Formula	Symmetry	Case	Method	Surface energy [J/m²]
(100) RbAgO2 surface	Cmcm	11.6 Å slab	r2SCAN+rVV10	0.3
(100) TiVC surface	I-4m2	8.2 Å slab	GGA-PBEsol	2.3
(11-20) CdHgO2 surface	R-3m	3.5 Å slab	HSE	0.3
(11-20) TaSn2 surface	P6222	3.6 Å slab	r²SCAN	1.0